Simulation summary

Task: estimate the DFT-PBEsol result for CaTiS3 in I4/mcm.
Answer: ΔHf -1.59 eV per atom

Q: What does r2SCAN+D3(BJ)-ATM give for Ga4BNP4 in Cm?
A: The ΔHf is -0.36 eV per atom.

Task: estimate the DFT-PBEsol result for Sc5CoAg4 in P4/mmm.
Answer: ΔHf -0.31 eV per atom

Q: What does PET-OMat-S (machine-learned potential) give for MoCo2Al in P4/mmm?
A: The ΔHf is -0.29 eV per atom.